First-principles data

| Compound | System | Theory | Interatomic separation r(As-Te) for the 4 Te atoms closest to As [angstrom] | Radial force constant kr between As and each of its 4 nearest Te neighbours [eV/Å²] |
|---|---|---|---|---|
| ZnTe | As substituting for Zn (AsZn), net charge +1 e | r2SCAN meta-GGA | 2.80 | 3.0 |